Computed values

compound  symmetry  case  method  remark  result  experimental value
CdCl2-type NiCl<sub>2</sub>  -  -  r²SCAN+rVV10//rev-vdW-DF2  not checked against measurements; open d shells are described poorly without a U  formation energy -1.15 eV atom⁻¹  formation enthalpy = -73 kcal/mol (298 K)
the gas-phase dissociation AcOEt⁺ → OAc + C2H5⁺  -  parent molecule: ethyl acetate  ωB97M-V//ωB97X-D3(BJ)  not checked against measurements  ΔE of dissociation at 0 K 1.93 eV  -
Ir(111), with a quarter layer of O in fcc hollows (2×2)  -  Si atom (in C6H19N3Si; bonded to 3 N, and to O of the surface) of reacted SiH(NMe2)3 (rearranged), coverage 0.98 per nm²  r²SCAN on r²SCAN+rVV10 geometries  other products may be lower; the hole is probably overscreened in this small cell  q<sub>Bader</sub>(Si) with the core hole (hole charge included) 2.99 e; ΔN<sub>Bader</sub> of the adsorbate (core-hole state minus ground state, overestimates charge transfer) 0.60  -
fragmentation of gas-phase FeF(CO)<sub>3</sub>⁺ to CO⁺ and neutral FeF(CO)<sub>2</sub>  -  -  ωB97M-V//ωB97X-D3(BJ)  not checked against measurements; a ground state's spin is unsure  ΔE of dissociation at 0 K 7.55 eV  -
F-terminated Si(100)-(2×1) (one F per dimer atom)  -  O atom (in CO; bonded to C) of reacted CO (inserted into a surface Si-Si bond), coverage 0.85 per nm²  r²SCAN ΔSCF on r²SCAN+rVV10 geometries  not checked against measurements; other products may be lower; less sure, as electrons probably drifted into a level that the hole pulls down  O 1s binding energy minus that of O bonded to C in gaseous CO -5.67 eV; final-state component ΔE<sub>final</sub> of the O 1s shift from O bonded to C in CO gas -4.81 eV  -
monoclinic HfO<sub>2</sub>  -  point defect H<sub>i</sub>, net spin 0 μB at charge +1 and 1 μB at charge 0, in a metastable form at charge 0  DD-r²SCAN  one charge is never the lowest (negative U)  ε(+1/0) − E<sub>v</sub> 5.99 eV; E<sub>c</sub> − ε(+1/0) 0.59 eV  -
reaction AsFBr2(g) + e⁻ → AsBr2⁺(g) + F(g) + 2e⁻  -  -  PBE0-D3(BJ)//ωB97X-D3(BJ)  not checked against measurements  0 K thermochemical limit for the reaction 12.70 eV  -
hexagonal GaN (P63mc) in which Ge substitutes for 1.39% of the N (dopant concentration 6.1×10²⁰ cm⁻³)  -  periodic array of neutral dopants, at the undoped r2SCAN lattice, no spin-orbit coupling  TASK on r²SCAN geometries  not checked against measurements  calculated E<sub>g</sub>(doped) − E<sub>g</sub>(undoped), taken between host-like band edges 0.114 eV  -
p(2×1)-O/Mo(110) (0.5 ML, threefold hollow)  -  Hf atom (bonded to 4 Br, and to 2 O of the surface) of intact adsorbed HfBr4, coverage 0.89 per nm²  PBEsol ΔSCF on r²SCAN+rVV10 geometries  its lab check passed, but had no case like this; partly dissociated, with a bond stretched by over 18%; its calibration, in a metal, may not carry over; less sure for a transition metal in a compound  BE(Hf 4f7/2) relative to the Fermi edge with single-line experimental calibration 16.05 eV  -
gaseous CrO2F  -  name: fluorodioxochromium  ωB97X-D3(BJ)  -  charge on the Cr atom from Hirshfeld population analysis (HPA) 0.87 e; Hirshfeld charge per O atom -0.30 e; charge on the F atom from Hirshfeld population analysis (HPA) -0.27 e; Hirshfeld spin population on the Cr atom 1.14; Hirshfeld spin population per O atom -0.07; Hirshfeld spin population on the F atom 0.01  -
amorphous InGaZnO4 of low density (5.24 g/cm³)  -  In atom (bonded to 5 O at 2.05 to 2.30 Å), defect-free, quenched sample 2  r²SCAN with semicore states  such values missed their lab check, which had only other elements; a learned potential made the glass  ¹¹⁵In quadrupole coupling C_Q (eQV_zz/h) 274 MHz  -
gaseous BF2(OH2)  -  name: aquadifluoroboron  B2GP-PLYP-D3(BJ)//ωB97X-D3(BJ)  not checked against measurements  vertical ionization energy 8.12 eV; adiabatic ionization potential 5.70 eV; electron affinity at the fixed neutral geometry 0.09 eV; adiabatic electron affinity for forming the anion as weakly bound fragments 1.48 eV; vertical photodetachment energy of the anion (loosely associated fragments) 2.24 eV  -
Ge atom dissolved interstitially in amorphous Ti<sub>37</sub>Al<sub>27</sub>C<sub>36</sub>  -  relaxed from the largest voids, mean over sites  r²SCAN  this method missed its lab check; a learned potential made the glass; other atoms move most in some hops; single hops understate the barrier to diffusion  energy barrier of the most facile single hop 0.99 eV; solution energy at the transition state of the lowest-barrier hop (bulk Ge reference) 1.48 eV  -
reaction Ru(cyclo[C(CH2CH2)CHCHCHCH])(EtCp)* → Ru(EtCp)* + cyclo[C(CH2CH2)CHCHCHCH]* on Ru(10-11)  -  -  r²SCAN+rVV10//rev-vdW-DF2  the same calculation in rev-vdW-DF2 missed its lab check  energy barrier for the surface reaction from the adsorbed initial state 0.24 eV  -
RbBi2  Fd-3m  r2SCAN structure  r²SCAN  without dispersion, so weakly bound layers or chains may lie too far apart  Sharvin conductance per unit area through the (001) plane 0.504 ×10¹⁵ S/m²; Sharvin conductance per unit area through the (110) plane 0.513 ×10¹⁵ S/m²; Sharvin conductance per unit area through the (111) plane 0.458 ×10¹⁵ S/m²  -
gas-phase reaction InH3(NCMe) → InH3 + MeCN  -  NCMe: acetonitrile  ωB97M(2)//PBE0-D3(BJ)  this method missed its lab check  ΔH<sub>diss</sub>(298 K) of the bond 52.8 kJ/mol  -
an isolated pair of neutral B and Si atoms  -  lowest electronic state found, head-on collision, by centre-of-mass energy  scalar-relativistic MP2  not checked against measurements; less sure, as one determinant describes the pair poorly  turning-point distance for a collision energy of 1 eV 1.423 Å; turning-point distance for a collision energy of 3 eV 1.350 Å  -
BeSe  F-43m  inclusion of four hexagonally stacked layers on (111), both faces together  LDA on r²SCAN geometries  not checked against measurements  planar fault energy 61.7 mJ/m²  -
gas-phase reaction WFCl5 → WFCl4 + Cl  -  -  a collision-limit estimate on PBE0-D3(BJ)  not checked against measurements  log10 of the upper limit to the high-pressure-limit rate constant (s⁻¹) at 200 °C -6.8; log10 of the upper limit to the high-pressure-limit rate constant (s⁻¹) at 300 °C -2.6; log10 of the upper limit to the high-pressure-limit rate constant (s⁻¹) at 400 °C 0.4  -
monoclinic ZrO<sub>2</sub>  P2<sub>1</sub>/c  point defect Rh<sub>Zr</sub>, net spin 2 μB at charge +1 and 1 μB at charge 0  r²SCAN  the host also self-traps holes; from an extrapolated curve; such barriers missed their lab check, and real ones can be far lower  height of the crossing point above the initial-state minimum in the configuration coordinate diagram, hole capture at q = 0 0.00 eV  -
non-crystalline In–Ga–Zn oxide with [In]:[Ga]:[Zn] = 5:1:6  -  Zn atom (with a share of the trapped electrons; neighbours O at 1.91, 2.00 and 2.04 Å; nearest metal In at 2.65 Å; 2.9 Å from the defect) at interstitial H (charge -1; as a hydroxyl; nearest metals Zn at 2.5 Å, In at 2.6 Å, In at 2.6 Å, Ga at 2.7 Å and Zn at 2.9 Å)  r²SCAN ΔSCF  not checked against measurements; a learned potential made the glass; it may ionize in a larger cell; metals trap two of the electrons, and in HSE06 such forms are almost never as stable as charge +1; without the cell's charged background, about 0.2 eV higher per unit of positive charge  Zn 2p core-level binding energy shift relative to the Zn average in the defect-free film -0.53 eV  -
NH<sub>2</sub>/NH-terminated β-Si<sub>3</sub>N<sub>4</sub>(0001) with 6.0 NH<sub>2</sub> nm⁻² and 6.0 NH nm⁻²  -  Si atom (in C2H6ClSi; bonded to 2 C and Cl, and to N of the surface) of the adsorbed product of the step N-H* + SiMe3Cl → N-SiMe2Cl* + CH4, coverage 0.67 per nm²  r²SCAN+rVV10  the product may have lower forms  Si–C bond length 1.86 Å; Si–Cl bond length 2.11 Å; Si–N bond length to the surface 1.70 Å; z coordinate relative to the highest non-hydrogen atom of the slab without adsorbate 1.7 Å  -
gas-phase abstraction Ru(cymene)(chd) + H → Ru(cyclo[C(CH(CH2)(CH3))CHCHC(CH3)CHCH])(chd) + H2  -  chd: 1,3-cyclohexadiene, cymene: p-cymene  ωB97X-D3(BJ)  -  bond length r(C–H) (reactant 1, reacting bond) 1.10 Å; C–H Mayer bond order in the first reactant (reacting bond) 0.97; Ru partial charge in the first reactant (Hirshfeld scheme) 0.32 e; reaction-centre C charge in the first reactant by Hirshfeld partitioning -0.12 e  -
polar orthorhombic (Pca21) HfO2 with Ti on 6.25% of the cation sites  -  (001) film at -2% biaxial strain, one quasi-random Hf30Ti2O64 cell, lowest unconstrained path found for polarization reversal in 32 formula units  r²SCAN  not checked against measurements; the path passes a structure below both polar states  transition-state energy for polarization switching, relative to the initial polar state 31.8 meV per formula unit  -
reaction Ti(N(CH3)2)2(Cp)* → Ti(N(CH3)2)2* + (Cp)* on Si-terminated TiSi(210) (axes b < c < a)  -  -  r²SCAN+rVV10//rev-vdW-DF2  this method puts whole depositions too far uphill  reaction energy for separately adsorbed reactants and products 0.39 eV  -
[Ca(C<sub>2</sub>H<sub>4</sub>O<sub>7</sub>P<sub>2</sub>)(H<sub>2</sub>O)<sub>4</sub>]²⁻ in aqueous solution  -  distorted pentagonal bipyramidal, singlet, ligand bound by 3 phosphoryl O, protonated at alcohol O; ligand, in any protonation state: 1-hydroxyethane-1,1-diphosphonate  B3LYP-D4/C-PCM with no outer waters  -  shortest bond length from Ca to the ligand's phosphoryl O 2.291 Å; longest bond length from Ca to the ligand's phosphoryl O 2.595 Å; shortest Ca–O<sub>w</sub> bond distance 2.402 Å; longest Ca–water bond distance 2.473 Å  -
gaseous Se(OMe)  -  name: methoxoselenium  ωB97M-V without VV10//ωB97X-D3(BJ)  -  dipole moment 1.54 D  -
gas-phase reaction [V(NCO)4]2 → 2 V(NCO)4  -  -  ωB97M(2)//PBE0-D3(BJ)  not checked against measurements; a ground state's spin is unsure  enthalpy change of dissociation at 298 K 84.7 kJ/mol  -
OH-terminated amorphous Al<sub>2</sub>O<sub>3</sub> (7.2 OH nm⁻²)  -  reaction O-H* + BuCCH → O-(BuCCH·H)* (BuCCH = 1-hexyne), 1.11 nm² cell  r²SCAN+rVV10  includes a surface proton's move; one patch of a glass that a learned potential made; other bonds change too; the slab has a lower form  newly formed H-C bond length in the product 1.08 Å; newly formed C-O bond length in the product 1.41 Å  -
BN  F-43m  Ge on N's site at the intrinsic stacking fault on (111), charge -1  r²SCAN  not checked against measurements  dopant segregation energy at the site closest to the fault plane, taken from the side of the polar fault with the lower dopant energy, negative values meaning segregation is favored -0.247 eV  -
GaAs  F-43m  ordered alloy with Mg on 1 of 8 Ga sites, neutral Ga7MgAs8 cell of symmetry F-43m, in tension along [111], other stresses relaxed  r²SCAN  -  true stress at 1% elongation 0.95 GPa; true stress at 2.5% elongation 2.44 GPa; true stress at 5% elongation 4.84 GPa; true stress at 7.5% elongation 7.28 GPa; true stress at 10% elongation 9.33 GPa; true stress at 12.5% elongation 10.9 GPa  -
sphalerite-structure GaN:(Ca,Ge) with 8.33 at.% Ca and 8.33 at.% Ge relative to all cations  -  stress-free, one quasi-random Ga40Ca4Ge4N48 cell  r²SCAN+rVV10  -  unit-cell volume per cation site 23.45 Å^3  -